{"formula": "Cl interstitial in an amorphous Ga-Zn mixed oxide (Ga:Zn = 1:2 by moles of metal)", "case": "charge -1, as a chloride ion, with Cl bonded to Zn at 2.29 Å, Zn at 2.59 Å, Zn at 2.78 Å, Zn at 2.79 Å", "xc": "r2SCAN meta-GGA", "remark": "a learned potential made the glass", "largest harmonic vibrational wavenumber with only the defect atoms free to move [cm^-1]": 250, "Bader charge on that Cl atom [e]": -0.68}
{"formula": "(2×1)-reconstructed Si(100) carrying one F on every dimer atom", "case": "etch step F(g) → F (on its neighbour Si), with the surface's Si-Si parted (the first reaction of F• near the C-Si back bond of (*Si)2CF2; once the site has reacted with 1 F2; C in place of the reacting Si atom), 1.18 nm² cell", "xc": "rev-vdW-DF2//r²SCAN+rVV10", "remark": "r2SCAN+rVV10 missed its lab check on barriers; a barrierless path may exist; a lower path may exist; another bond may react more easily; its electronic state is in doubt; semilocal DFT tends to lower or remove radicals' barriers; the etchant has already bound at the start; the path was followed in a higher electronic state; the saddle may be that of another motion", "transition-state energy relative to the initial state of the path [eV]": 0.34, "transition-state energy relative to the separated reactants [eV]": -3.13}
{"formula": "zinc blende AsGa", "case": "substitutional manganese on the gallium site (Mn_Ga), charge 0, spin 2, about C3v symmetry, nucleus: As with 4 Ga at 2.44 to 2.45 Å, 6.21 Å from the atom with the most spin, mean of 6 alike", "xc": "HSE06 hybrid DFT", "remark": "the isotropic part lacks core polarization; in a test radical the isotropic part was over 25% off the all-electron value", "⁷⁵As principal hyperfine coupling constant of smallest magnitude [MHz]": 3.96, "⁷⁵As principal hyperfine coupling constant of intermediate magnitude [MHz]": 4.67, "largest-magnitude principal value of the ⁷⁵As hyperfine tensor [MHz]": 5.68}
{"formula": "monoclinic HfO2", "sg": "P21/c", "case": "C on O's site next to La on Hf's site, in its lowest form at each charge", "xc": "DD-r²SCAN", "remark": "not checked against measurements", "charge-state -2 relaxation volume, Fermi level pinned to the valence band edge [Å³]": 22.3, "relaxation volume in charge state -2 with the Fermi level at the conduction band minimum [Å³]": 19.8}